DFT results

Compound & Symmetry & Case & Functional & Remark & Peak relaxation-time-normalized power factor at 300 K [×10¹⁰ W/(m K² s)] & Peak relaxation-time-normalized power factor at 600 K [×10¹⁰ W/(m K² s)] & Peak relaxation-time-normalized power factor at 900 K [×10¹⁰ W/(m K² s)] \\
\hline
AgZn2InTe4 & I-42m & electrons & HSE06 + spin-orbit coupling & - & 1.3 & 5.3 & 15 \\
Ca5Ga2Sb6 & Pbam, no. 55 & free holes & r²SCAN + spin-orbit coupling & The undoped crystal's own electrons and holes change the coefficient by 10 μV/K or more up to 10¹⁹ per cm³ at 300 K, up to 10²⁰ at 600 K and up to 10²⁰ at 900 K, and the second set's often at heavier doping and lower temperature too. Those values, of which some even have their sign reversed, hang on the gap, and on giving electrons and holes the same relaxation time. r2SCAN usually makes a gap too narrow. HSE06 gives these bands a gap of 0.30 eV & 11 & 17 & 16 \\